r²SCAN+U run on åkermanite-type Ba2CoGe2O7 finished: root-mean-square displacement of Ba along one axis at 298 K = 0.094 angstrom, root-mean-square displacement of Co along one axis at 298 K = 0.087 angstrom, root-mean-square displacement of Ge along one axis at 298 K = 0.078 angstrom, root-mean-square displacement of O along one axis at 298 K = 0.106 angstrom